Crystal	Symmetry	Case	Theory	Result
Mg2B	P-3m1	-	DFT-PBEsol	density of states within about 0.2 eV of the Fermi energy 0.296 states/eV per atom; polycrystalline shear modulus in the Voigt-Reuss-Hill approximation 42.78 GPa; aggregate Young's modulus Y (VRH) 105.4 GPa; elastic tensor component C11 181.2 GPa; elastic tensor component C12 31.62 GPa; elastic tensor component C13 21.98 GPa
intermetallic Cu3Ag	I4/mmm, tetragonal	on the lattice of Pd3Ag	HISS	density of states within about 0.2 eV of the Fermi energy 0.230 states/eV per atom; average vF 14.51 10⁵ m/s
intermetallic LaAu2ZnGa2	P-3m1, trigonal	-	OFR2	density of states within about 0.2 eV of the Fermi energy 0.456 states/eV per atom
W2Nb	Cmcm	-	DFT-HSE06	density of states within about 0.2 eV of the Fermi energy 0.361 states/eV per atom
CuAgBi	P63mc	-	DFT-HSE06	density of states within about 0.2 eV of the Fermi energy 0.379 states/eV per atom; elastic tensor component C11 75.50 GPa; elastic tensor component C12 48.14 GPa; elastic tensor component C13 54.19 GPa; elastic tensor component C33 59.17 GPa; elastic tensor component C44 -1.78 GPa
scandium niobium selenide (Sc4Nb3Se)	Cmmm, orthorhombic	-	DFT-r2SCAN	density of states within about 0.2 eV of the Fermi energy 0.946 states/eV per atom
NbZr2TiN2	Amm2	on the lattice of HfZr2TiN2	DFT (LDA)	density of states within about 0.2 eV of the Fermi energy 0.482 states/eV per atom
intermetallic SrCu2Sn2	C2/m, monoclinic	+2% uniaxial strain along [001]	DFT-r2SCAN	density of states within about 0.2 eV of the Fermi energy 0.363 states/eV per atom; elastic strain energy 2.700 meV/atom; stress along the uniaxial loading direction (positive for tension) 2.164 GPa